[LDA] MgCo6Si5Ge (space group P-6m2): density of states within about 0.4 eV of the Fermi level = 0.498 states/eV per atom